Within r²SCAN, Fe4ZnGa(110) surface in C2/m (14.0-Å-thick slab) is found to have an E_vac − E_F of 3.82 eV.
YPdAs(100) surface in Pnma (3.5-Å-thick slab) was studied in rev-vdW-DF2, where its E_vac − E_F equals 2.83 eV.